Computed values

1. Pt$_{3}$TeS$_{3}$Se$_{2}$ [No. 156]: vdW-DF2 formation energy from the elements -0.36 eV/atom
2. Ga$_{2}$In$_{2}$SbAs$_{3}$ [No. 5]: optB88-vdW (remark: doubtful: it includes the strain energy of another functional's geometry) formation energy from the elements -0.21 eV/atom
3. AlHfSr$_{2}$O$_{6}$ [No. 225]: SCAN formation energy from the elements -3.35 eV/atom
4. PbIn$_{2}$BaCl$_{6}$ [No. 146]: hybrid DFT (HSE06) formation energy from the elements -1.52 eV/atom
5. In$_{2}$LaKI$_{5}$Cl [No. 1]: DFT (r2SCAN) formation energy from the elements -1.47 eV/atom
6. RbNaMg2As2 [P4mm]: optB88-vdW formation energy from the elements -0.76 eV/atom
7. Sn$_{2}$ZrS$_{3}$Se$_{3}$ [No. 146]: HSE06+D3(BJ) formation energy from the elements -0.85 eV/atom
8. Ba2CoAuN [P4/mmm]: r2SCAN+rVV10 formation energy from the elements -0.59 eV/atom
9. Ag4SiGeO6 [Cm]: MACE-MPA-0 (machine-learned potential) formation energy from the elements -1.16 eV/atom
10. Li$_{2}$H$_{6}$SO$_{3}$ [No. 38]: r2SCAN+D3(BJ) formation energy from the elements -1.17 eV/atom
11. VHfTaN$_{3}$ [No. 174]: SevenNet-0 (machine-learned potential) formation energy from the elements -1.03 eV/atom
12. Cu2InBSe4 [I-4]: WC formation energy from the elements -0.25 eV/atom
13. SrPb$_{3}$O$_{4}$ [No. 221]: SevenNet-l3i5 (machine-learned potential) formation energy from the elements -1.39 eV/atom
14. ordered Ti$_{0.5}$Zr$_{0.5}$Se$_{2}$ [No. 164]: HSE06+D3(BJ) formation energy from the elements -1.39 eV/atom
15. TiBe$_{5}$ [No. 191]: rSCAN formation energy from the elements -0.23 eV/atom
16. Rb$_{2}$CsSbF$_{6}$ [No. 146]: SevenNet-0 (machine-learned potential) formation energy from the elements -2.62 eV/atom
17. Cs2CoClF5 [I4mm]: DFT-PBEsol (remark: doubtful) formation energy from the elements -2.14 eV/atom
18. SnCsH$_{2}$Br [No. 8]: DFT-PBEsol formation energy from the elements -0.52 eV/atom
19. HfSc$_{2}$O$_{5}$ [No. 63]: r2SCAN+rVV10 (remark: doubtful: it includes the strain energy of another functional's geometry) formation energy from the elements -3.88 eV/atom
20. InScGd$_{2}$O [No. 123]: hybrid DFT (HSE06) (remark: not the ground state) formation energy from the elements -1.45 eV/atom
21. CdP4 [P21/c]: PET-MAD-S 1.6 (machine-learned potential) formation energy from the elements -0.13 eV/atom
22. Ca2LaY [P4mm]: rMS-RPBEl formation energy from the elements 0.05 eV/atom
23. ThSi2-type BaGe$_{2}$: WC formation energy from the elements -0.64 eV/atom
24. Zr$_{3}$STe$_{5}$ [No. 156]: vdW-DF formation energy from the elements -1.08 eV/atom